Calculations on the initial uptake of MoOF4 with no inhibitor on Cu2O(100) (native Cu oxide model, 5.6 bridging OH/nm²) vs. a-SiO2 (4.1 OH/nm²) (under 10 Pa of precursor) with transition-state theory on HSE06-D3(BJ)//r²SCAN+rVV10 (no better than guessing on published processes) (remark: r2SCAN+rVV10 missed its lab check on sticking probabilities; first steps on ideal surfaces, not a film's selectivity; one patch of a glass that a learned potential made; the slab has a lower form; this approach missed its lab check on selectivity) yield a log10 of the uptake rate on oxidised Cu over that on SiO2 (250 °C) of 0.2, a log10 of the uptake rate on oxidised Cu over that on SiO2 (400 °C) of 1.0 and a log10 of the uptake rate on oxidised Cu over that on SiO2 (550 °C) of 1.6.